When a (100)-oriented SnGeSSe surface [Pmmn, no. 59] (thickness t = 6.0 Å) is calculated with PBEsol (remark: doubtful), the electron work function is 4.26 eV.
We ran PBEsol on a (11-20)-oriented PdAuBi$_6$ surface [R-3, no. 148] (thickness t = 10.5 Å) and found that its electron work function is 4.07 eV.
We ran r2SCAN on a (101)-oriented CaPd$_4$Sn$_2$ surface [I4/mcm, no. 140] (thickness t = 11.6 Å) and found that its electron work function is 4.10 eV.
We ran r2SCAN on a (010)-oriented Ti$_5$CrN$_6$ surface [C2/m, no. 12] (thickness t = 4.4 Å) (remark: not the ground state; doubtful) and found that its electron work function is 3.54 eV.
We ran PBEsol on a (100)-oriented MgZr$_2$Sn surface [I4/mmm, no. 139] (thickness t = 8.6 Å) and found that its electron work function is 3.86 eV.
When a (0001)-oriented Ni$_6$Zn$_8$Ga surface [R-3, no. 148] (thickness t = 9.7 Å) is calculated with PBEsol, the electron work function is 4.23 eV.
We ran r2SCAN on a (100) surface slab of TiPd$_2$Sn (approximately 8 Å in thickness, {110}-oriented with respect to the parent tetragonal axes) and found that its electron work function is 4.47 eV.
When a (11-20)-oriented Sr$_2$PdCuAs$_2$ surface [P-6m2, no. 187] (thickness t = 6.3 Å) is calculated with LDA, the electron work function is 3.61 eV.
We ran TM on a (010)-oriented Sc$_4$CN surface [C2/m, no. 12] (thickness t = 9.7 Å) and found that its electron work function is 3.19 eV.
When a (100)-oriented Sc$_2$Si$_3$ surface [Fdd2, no. 43] (thickness t = 9.0 Å) is calculated with r2SCAN, the electron work function is 3.57 eV.
We ran PBEsol on a (110)-oriented ScZrRuFe surface [F-43m, no. 216] (thickness t = 8.9 Å) and found that its electron work function is 4.20 eV.
When the (10-11) surface of Mg2In3 [R-3m] (11.5 Å film) is calculated with EV93, the electron work function is 3.34 eV.